Simulation summary

At the WC level, Au5 Bi1 (P2/m) shows a V/N of 18.9 Å³ per atom.
At the SevenNet-0 (machine-learned potential) level, Ni1 Si1 Y1 (I4$_1$md) shows a VRH shear modulus G of 27.60 GPa, a Hill-averaged Young's modulus of 75.84 GPa, a second-order elastic constant C$_{11}$ of 123.7 GPa, a second-order elastic constant C$_{12}$ of 78.61 GPa, a second-order elastic constant C$_{13}$ of 89.50 GPa and a second-order elastic constant C$_{33}$ of 144.9 GPa.
According to r2SCAN, HgMnSeTe (P-4m2) (remark: not the ground state) has an E$_f$ of -0.47 eV atom⁻¹.
At the PET-OMAD-S (machine-learned potential) level, Ba1 Ca1 Cd1 Sb2 (Cmc2$_1$) (uniaxial strain ε = +3% along [100]) shows a strain-induced change in total energy of 5.012 meV/atom and a σ$_{uniaxial}$ (tensile > 0) of 1.674 GPa.
According to HSE06+D3, C$_{14}$H$_4$S$_{12}$ (P$\bar{1}$) (+3% uniaxial deformation along [010], cell otherwise fixed) has an average nearest-neighbor distance ⟨d$_{NN}$⟩ of 1.432 Å, a shortest center-to-vertex distance in the C coordination polyhedron of 1.084 Å and a largest C–ligand distance in the first coordination shell of 1.349 Å.
At the vdW-DF2 level, In1 S2 Sc1 (R3m) (under 2 GPa pressure) shows a theoretical direct band gap of 1.560 eV.
According to r2SCAN, potassium metaaluminate (Pbca) (biaxially strained by +1.6% in the (001) plane, cell otherwise fixed) (remark: doubtful) has a harmonic mean of the directional hole effective masses of 3.667 m₀.
According to r2SCAN, Al4 Co1 Cu2 (C2/m) (+3% isotropic strain within the (001) plane) has a largest Cu–ligand distance in the first coordination shell of 2.857 Å and a strain perpendicular to the (001) plane of -4.807 %.
At the LAK level, Mo1 Si4 Ti3 (Pm) shows a mean density of states in a window of roughly ±0.2 eV centred on E$_F$ of 0.506 states/eV per atom.
At the PET-MAD-S 1.6 (machine-learned potential) level, Mg2Hg5STe6 (Cm) shows a V/N of 33.5 Å³ per atom.
At the PET-OMat-S (machine-learned potential) level, C1 K1 N1 O1 (R3m) shows a V/N of 21.0 Å³ per atom.
According to PET-OMat-S (machine-learned potential), Au1 Ba2 Co1 N1 (P4/mmm) (+1% isotropic strain within the (001) plane) has a strain-induced change in total energy of 1.912 meV/atom and an average of the two in-plane principal stresses (tension taken as positive) of 1.237 GPa.
According to SG4, Mg1 Pt1 Rh1 Sc1 (F$\bar{4}$3m) has a mean density of states in a window of roughly ±0.4 eV centred on E$_F$ of 0.498 states/eV per atom.
According to r²SCAN+SOC, Cr1 Hf2 Mn1 (Fm$\bar{3}$m) has a theoretical E$_g$ of 0.00 eV.
According to r2SCAN, Co3 Fe2 Pt1 Re4 (P4mm) (remark: doubtful: it includes the strain energy of another functional's geometry) has an E$_f$ of 0.21 eV atom⁻¹.
At the SOGGA level, Co2 Hf2 Zn1 (Immm) shows a V/N of 14.8 Å³ per atom.